DFT results

transition-state theory on r²SCAN+rVV10 gives the reaction Si-H + HF → Si-F + H2 of one molecule with one Si-H bond in hydrogenated amorphous silicon carbonitride (a-SiCN:H, 39 at.% H, Si₃₆N₂₂C₂₈H₅₄ cell) (for one typical Si–H bond of length 1.49 Å, with Si bound to 1 H and 3 C and the departing H bound to 1 Si) (remark: not checked against measurements; the glass is a bond-switching model; no tunnelling or back reaction) a base-10 logarithm of the ZPE-inclusive rate prefactor in s⁻¹ at 25 °C of 13.8, an intrinsic rate constant at 400 °C with the molecule in place at the bond (log10 of the value in s⁻¹) of 1.2, a reaction rate per bond at 400 °C in equilibrium with a gas reservoir at 1 bar (log10 of the value in s⁻¹) of -2.5, a base-10 logarithm of the ZPE-inclusive rate prefactor in s⁻¹ at 400 °C of 13.0, an intrinsic rate constant at 900 °C with the molecule in place at the bond (log10 of the value in s⁻¹) of 5.9 and a reaction rate per bond at 900 °C in equilibrium with a gas reservoir at 1 bar (log10 of the value in s⁻¹) of 1.1.

transition-state theory on r²SCAN+rVV10 predicts that the reaction Si-O + H2O → Si-OH + H-O of one molecule with one Si-O bond in BPSG with an atomic ratio B:P:Si = 3:2:14 (modeled as Si₂₈B₆P₄O₇₅) (for cleavage of one 1.65 Å bond chosen for its low final-state energy, with attack on Si bound to 4 O and the leaving-group O joining 1 P and 1 Si at 137°) (remark: not checked against measurements; the glass is a bond-switching model; rough, as the saddle's unstable mode wasn't resolved; no tunnelling or back reaction) has a base-10 logarithm of the ZPE-inclusive rate prefactor in s⁻¹ at 25 °C of 13.5, an intrinsic rate constant at 400 °C with the molecule in place at the bond (log10 of the value in s⁻¹) of 7.0, a reaction rate per bond at 400 °C in equilibrium with a gas reservoir at 1 bar (log10 of the value in s⁻¹) of -0.8, a base-10 logarithm of the ZPE-inclusive rate prefactor in s⁻¹ at 400 °C of 12.5, an intrinsic rate constant at 900 °C with the molecule in place at the bond (log10 of the value in s⁻¹) of 9.0 and a reaction rate per bond at 900 °C in equilibrium with a gas reservoir at 1 bar (log10 of the value in s⁻¹) of 1.4.

transition-state theory on r²SCAN+rVV10 predicts that the reaction Si-N + H2 → Si-H + H-N of one molecule with one Si-N bond in amorphous silicon nitride with excess silicon and 13 at.% incorporated H (SiN:H, simulated as Si₅₂N₅₆H₁₆) (for one representative 1.75 Å Si–N bond, attacked Si coordinated by 4 N, leaving N by 3 Si, at 125° and 127° to the breaking bond) (remark: not checked against measurements; the glass is a bond-switching model; other bonds change too; the highest of 2 saddles; a higher saddle may lie on the way; no tunnelling or back reaction) has a base-10 logarithm of the ZPE-inclusive rate prefactor in s⁻¹ at 25 °C of 10.0, an intrinsic rate constant at 400 °C with the molecule in place at the bond (log10 of the value in s⁻¹) of -11.0, a reaction rate per bond at 400 °C in equilibrium with a gas reservoir at 1 bar (log10 of the value in s⁻¹) of -13.6, a base-10 logarithm of the ZPE-inclusive rate prefactor in s⁻¹ at 400 °C of 9.8, an intrinsic rate constant at 900 °C with the molecule in place at the bond (log10 of the value in s⁻¹) of -2.4 and a reaction rate per bond at 900 °C in equilibrium with a gas reservoir at 1 bar (log10 of the value in s⁻¹) of -5.1.

transition-state theory on r²SCAN+rVV10 predicts that the reaction Si-O + HF → Si-F + H-O of one molecule with one Si-O bond in compacted amorphous SiO₂ (single reaction site picked for a low TS: breaking bond 1.65 Å, first shell of attacked Si 4 O, first shell of leaving O 2 Si, angle at leaving atom 123°) (remark: not checked against measurements; the glass is a bond-switching model; no tunnelling or back reaction) has a base-10 logarithm of the ZPE-inclusive rate prefactor in s⁻¹ at 900 °C of 12.8.